Task: estimate the DFT-r2SCAN result for MoRh5Ga4 (P4/mmm).
Answer: product of resistivity and electron mean free path along the least favourable axis 15.6 ×10⁻¹⁶ Ω m²

Q: What does r²SCAN+rVV10 give for C14H12ClNO3S (P-1, No. 2)?
A: The mean C Bader volume is 10.5 Å3, the mean H Bader volume is 6.0 Å3, the mean O Bader volume is 17.5 Å3, the mean N Bader volume is 13.2 Å3, the mean S Bader volume is 5.7 Å3 and the mean Cl Bader volume is 31.9 Å3.

Q: What does DFT-r2SCAN give for Y2Rh5InAl2 (P4/mbm)?
A: The 4d-projected local density of states at the Fermi level per eV per yttrium atom is 0.37, the 4d-projected local density of states at the Fermi level per eV per rhodium atom is 0.38, the 5s-projected local density of states at the Fermi level per eV per indium atom is 0.044, the 5p-projected local density of states at the Fermi level per eV per indium atom is 0.39 and the 3p-projected local density of states at the Fermi level per eV per aluminum atom is 0.24.

Task: estimate the r²SCAN+rVV10 result for antimony-121 Mössbauer spectra of Ag4GeSb3Te8 (R-3m, No. 166).
Answer: Sb IS vs. InSb -5.43 mm/s, eQV_zz(Sb) -0.54 mm/s, EFG tensor eigenvalue Vzz for Sb 1.23 ×10²¹ V/m² and Sb quadrupolar asymmetry parameter ηQ 0.05